Computed values

At the r2SCAN level, Hf2MgC [P63/mmc, no. 194] shows an intraband plasma frequency of 4.11 eV, an RMS Fermi velocity of 4.85 ×10⁵ m/s, a product of electrical resistivity ρ and carrier mean free path λ of 15.4 ×10⁻¹⁶ Ω m², a lowest plasma frequency ω_p of 2.24 eV, an ω_p,max of 4.78 eV and a best-axis ρλ of 11.7 ×10⁻¹⁶ Ω m².

At the r2SCAN level, Ta2AmRb2O7 [I4/mmm, no. 139] shows a net magnetization of 0.00 μ_B/atom.